When hexagonal La₂B₃Br (P-6m2) (crystal structure from r2SCAN) is calculated with PBEsol, the ρλ along the a axis at constant λ is 37.5 ×10⁻¹⁶ Ω m², the ρ₀λ product along c (constant mean free path approximation) is 37.6 ×10⁻¹⁶ Ω m² and the resistivity × mean free path (constant MFP, based on direction-averaged conductivity) is 37.5 ×10⁻¹⁶ Ω m².
We ran r2SCAN on tetragonal diplatinum silicide (remark: not checked against measurements) and found that its ρλ along the a axis at constant λ is 17.1 ×10⁻¹⁶ Ω m², its ρ₀λ product along c (constant mean free path approximation) is 6.23 ×10⁻¹⁶ Ω m² and its directionally averaged resistivity–mean free path product, constant-λ approximation is 10.8 ×10⁻¹⁶ Ω m².
When L21 GaTaNi₂ (crystal structure from r2SCAN) is calculated with r2SCAN (remark: the lattice has imaginary phonons at 295 K in one or more functionals), the ρ₀λ product (constant mean free path approximation) is 12.3 ×10⁻¹⁶ Ω m².
We ran PBEsol on CsCl-type InLa (Pm-3m) (crystal structure from r2SCAN) (remark: the lattice has imaginary phonons at 295 K in one or more functionals) and found that its ρ₀λ product (constant mean free path approximation) is 29.6 ×10⁻¹⁶ Ω m².
We ran LAK on Pd3Pb2Te2 (Pmmn) (r2SCAN structure, axes a < c < b) and found that its ρλ along the a axis at constant λ is 31.0 ×10⁻¹⁶ Ω m², its ρ₀λ product along b (constant mean free path approximation) is 28.3 ×10⁻¹⁶ Ω m², its ρ₀λ product along c (constant mean free path approximation) is 53.9 ×10⁻¹⁶ Ω m² and its resistivity × mean free path (constant MFP, based on direction-averaged conductivity) is 34.8 ×10⁻¹⁶ Ω m².
When YPt2Si (Pnma) (r2SCAN structure, axes c < b < a) is calculated with PBEsol, the ρλ along the a axis at constant λ is 34.3 ×10⁻¹⁶ Ω m², the ρ₀λ product along b (constant mean free path approximation) is 20.1 ×10⁻¹⁶ Ω m², the ρ₀λ product along c (constant mean free path approximation) is 21.3 ×10⁻¹⁶ Ω m² and the resistivity × mean free path (constant MFP, based on direction-averaged conductivity) is 23.9 ×10⁻¹⁶ Ω m².
We ran TASK on cubic In₂IrLi (Fm-3m) (remark: not checked against measurements) and found that its ρ₀λ product (constant mean free path approximation) is 9.77 ×10⁻¹⁶ Ω m².
When tetragonal Tl₂Pt (I4/mcm) (crystal structure from r2SCAN) is calculated with PBEsol, the ρλ along the a axis at constant λ is 14.2 ×10⁻¹⁶ Ω m², the ρ₀λ product along c (constant mean free path approximation) is 21.2 ×10⁻¹⁶ Ω m² and the resistivity × mean free path (constant MFP, based on direction-averaged conductivity) is 16.0 ×10⁻¹⁶ Ω m².
We ran HSE06 on YAg (Pm-3m) (r2SCAN structure) and found that its ρ₀λ product (constant mean free path approximation) is 12.5 ×10⁻¹⁶ Ω m².
We ran r2SCAN on Ta3Sb (Pm-3n) (r2SCAN structure) and found that its ρ₀λ product (constant mean free path approximation) is 30.5 ×10⁻¹⁶ Ω m².
We ran LAK on cubic NiSc (Pm-3m) (crystal structure from r2SCAN) and found that its ρ₀λ product (constant mean free path approximation) is 7.14 ×10⁻¹⁶ Ω m².
When hexagonal Be₂Hf (P6/mmm) is calculated with LAK (remark: not checked against measurements; the lattice has imaginary phonons at 295 K in one or more functionals), the ρλ along the a axis at constant λ is 10.0 ×10⁻¹⁶ Ω m², the ρ₀λ product along c (constant mean free path approximation) is 7.25 ×10⁻¹⁶ Ω m² and the directionally averaged resistivity–mean free path product, constant-λ approximation is 8.89 ×10⁻¹⁶ Ω m².
When L12 LaSn3 (Pm-3m) is calculated with RPBE (remark: not checked against measurements; the lattice has imaginary phonons at 295 K in one or more functionals), the ρ₀λ product (constant mean free path approximation) is 9.97 ×10⁻¹⁶ Ω m².
When Nb2Te3 (C2/m) (r2SCAN structure, axes b < c < a) is calculated with PBEsol (remark: without dispersion, so weakly bound layers or chains may lie too far apart), the resistivity × mean free path (constant MFP, based on direction-averaged conductivity) is 47.5 ×10⁻¹⁶ Ω m².
When hexagonal Ni₂La₂I (P-6m2) (crystal structure from r2SCAN) is calculated with r²SCAN with spin–orbit coupling (remark: without dispersion, so weakly bound layers or chains may lie too far apart), the ρλ along the a axis at constant λ is 18.3 ×10⁻¹⁶ Ω m², the ρ₀λ product along c (constant mean free path approximation) is 58.7 ×10⁻¹⁶ Ω m² and the resistivity × mean free path (constant MFP, based on direction-averaged conductivity) is 23.7 ×10⁻¹⁶ Ω m².
When hexagonal Rh₃W (P6₃/mmc) is calculated with HSE06 (remark: not checked against measurements; this method has a lower state, which isn't used), the ρλ along the a axis at constant λ is 12.9 ×10⁻¹⁶ Ω m², the ρ₀λ product along c (constant mean free path approximation) is 8.45 ×10⁻¹⁶ Ω m² and the directionally averaged resistivity–mean free path product, constant-λ approximation is 11.0 ×10⁻¹⁶ Ω m².
We ran LAK on hexagonal Zn₃Ni₂Ca (P6/mmm) (crystal structure from r2SCAN) and found that its ρλ along the a axis at constant λ is 19.0 ×10⁻¹⁶ Ω m², its ρ₀λ product along c (constant mean free path approximation) is 8.37 ×10⁻¹⁶ Ω m² and its resistivity × mean free path (constant MFP, based on direction-averaged conductivity) is 13.4 ×10⁻¹⁶ Ω m².
When YCoGe2 (Cmcm) (r2SCAN structure, axes c < a < b) is calculated with r²SCAN with spin–orbit coupling, the ρλ along the a axis at constant λ is 11.6 ×10⁻¹⁶ Ω m², the ρ₀λ product along b (constant mean free path approximation) is 37.1 ×10⁻¹⁶ Ω m², the ρ₀λ product along c (constant mean free path approximation) is 9.39 ×10⁻¹⁶ Ω m² and the resistivity × mean free path (constant MFP, based on direction-averaged conductivity) is 13.7 ×10⁻¹⁶ Ω m².
We ran r2SCAN on tetragonal Co₂HfSi₂ (I4/mmm) (crystal structure from r2SCAN) and found that its ρλ along the a axis at constant λ is 17.0 ×10⁻¹⁶ Ω m², its ρ₀λ product along c (constant mean free path approximation) is 8.49 ×10⁻¹⁶ Ω m² and its resistivity × mean free path (constant MFP, based on direction-averaged conductivity) is 12.7 ×10⁻¹⁶ Ω m².
We ran HSE06 on LuNiSn (Pnma) (r2SCAN structure, axes b < a < c) and found that its ρλ along the a axis at constant λ is 18.5 ×10⁻¹⁶ Ω m², its ρ₀λ product along b (constant mean free path approximation) is 12.6 ×10⁻¹⁶ Ω m², its ρ₀λ product along c (constant mean free path approximation) is 23.8 ×10⁻¹⁶ Ω m² and its resistivity × mean free path (constant MFP, based on direction-averaged conductivity) is 17.1 ×10⁻¹⁶ Ω m².
We ran PBEsol on hexagonal TaInS₂ (P-6m2) (crystal structure from r2SCAN) and found that its ρλ along the a axis at constant λ is 19.0 ×10⁻¹⁶ Ω m², its ρ₀λ product along c (constant mean free path approximation) is 34.9 ×10⁻¹⁶ Ω m² and its resistivity × mean free path (constant MFP, based on direction-averaged conductivity) is 22.4 ×10⁻¹⁶ Ω m².
When Li2PtIn (F-43m) is calculated with HSE06 (remark: not checked against measurements), the ρ₀λ product (constant mean free path approximation) is 9.31 ×10⁻¹⁶ Ω m².
We ran LAK on Hf6CoBi2 (P-62m) (r2SCAN structure) and found that its ρλ along the a axis at constant λ is 73.3 ×10⁻¹⁶ Ω m², its ρ₀λ product along c (constant mean free path approximation) is 7.43 ×10⁻¹⁶ Ω m² and its resistivity × mean free path (constant MFP, based on direction-averaged conductivity) is 18.5 ×10⁻¹⁶ Ω m².
We ran PBEsol on β1-AlCu₃ (Fm-3m) (remark: not checked against measurements; the lattice has imaginary phonons at 295 K in one or more functionals) and found that its ρ₀λ product (constant mean free path approximation) is 7.12 ×10⁻¹⁶ Ω m².
We ran PBEsol on hexagonal SnIrZr (P-62c) (crystal structure from r2SCAN) and found that its ρλ along the a axis at constant λ is 84.1 ×10⁻¹⁶ Ω m², its ρ₀λ product along c (constant mean free path approximation) is 17.1 ×10⁻¹⁶ Ω m² and its resistivity × mean free path (constant MFP, based on direction-averaged conductivity) is 36.4 ×10⁻¹⁶ Ω m².
We ran r²SCAN with spin–orbit coupling on Ca2Pd2Cd (Immm) (r2SCAN structure, axes a < b < c) and found that its ρλ along the a axis at constant λ is 10.7 ×10⁻¹⁶ Ω m², its ρ₀λ product along b (constant mean free path approximation) is 15.2 ×10⁻¹⁶ Ω m², its ρ₀λ product along c (constant mean free path approximation) is 18.9 ×10⁻¹⁶ Ω m² and its resistivity × mean free path (constant MFP, based on direction-averaged conductivity) is 14.1 ×10⁻¹⁶ Ω m².
We ran LAK on cubic perovskite NiCaH₃ (crystal structure from r2SCAN) and found that its ρ₀λ product (constant mean free path approximation) is 13.4 ×10⁻¹⁶ Ω m².
When hexagonal Zr₅Ge₃ (P6₃/mcm) (crystal structure from r2SCAN) is calculated with LAK, the ρλ along the a axis at constant λ is 33.2 ×10⁻¹⁶ Ω m², the ρ₀λ product along c (constant mean free path approximation) is 18.3 ×10⁻¹⁶ Ω m² and the resistivity × mean free path (constant MFP, based on direction-averaged conductivity) is 26.1 ×10⁻¹⁶ Ω m².
We ran LAK on rock-salt YSb (Fm-3m) (r2SCAN structure) (remark: without dispersion, so weakly bound layers or chains may lie too far apart) and found that its ρ₀λ product (constant mean free path approximation) is 75.2 ×10⁻¹⁶ Ω m².
We ran r²SCAN with spin–orbit coupling on hafnium lead carbide MAX phase (crystal structure from r2SCAN) and found that its ρλ along the a axis at constant λ is 10.3 ×10⁻¹⁶ Ω m², its ρ₀λ product along c (constant mean free path approximation) is 59.5 ×10⁻¹⁶ Ω m² and its resistivity × mean free path (constant MFP, based on direction-averaged conductivity) is 14.2 ×10⁻¹⁶ Ω m².
When L12 Rh₃Ti (crystal structure from r2SCAN) is calculated with PBEsol, the ρ₀λ product (constant mean free path approximation) is 6.95 ×10⁻¹⁶ Ω m².
When hexagonal PbCaLi (P-6m2) (crystal structure from r2SCAN) is calculated with HSE06, the ρλ along the a axis at constant λ is 33.8 ×10⁻¹⁶ Ω m², the ρ₀λ product along c (constant mean free path approximation) is 36.8 ×10⁻¹⁶ Ω m² and the resistivity × mean free path (constant MFP, based on direction-averaged conductivity) is 34.7 ×10⁻¹⁶ Ω m².